DFT results

* ferroelectric orthorhombic hafnium dioxide, Sc-on-Hf substitution paired with H at an interstitial site, charge -1, spin 1/2, about C1 symmetry, nucleus: Hf with 7 O at 2.03 to 2.27 Å, 4.71 Å from the atom with the most spin: PBEsol on HSE06 geometries (remark: hardly checked against measurements for such a metal; this charge is never the stable one; the electron may be partly the host's own; the orbital term is left out, and may be large; the isotropic part lacks core polarization) A_iso(¹⁷⁷Hf) 21.8 MHz, ¹⁷⁷Hf dipolar HFC A_dip (A∥ = A_iso + 2A_dip) 0.66 MHz
* ordered Hf0.5Zr0.5O2 (space group Pc, no. 7), Al-on-Zr substitution paired with a F-on-O substitution, polar orthorhombic phase, Hf and Zr in alternate (001) planes, charge -1, spin 1/2, on the O site with 1 Hf and 2 Zr at a mean 2.11 Å, about C1 symmetry, nucleus: Hf with 7 O at 2.06 to 2.28 Å, 3.57 Å from the atom with the most spin: DD-PBE0 on HSE06 geometries (remark: hardly checked against measurements for such a metal; the isotropic part lacks core polarization) A_iso(¹⁷⁷Hf) 9.18 MHz, ¹⁷⁷Hf dipolar HFC A_dip (A∥ = A_iso + 2A_dip) 0.40 MHz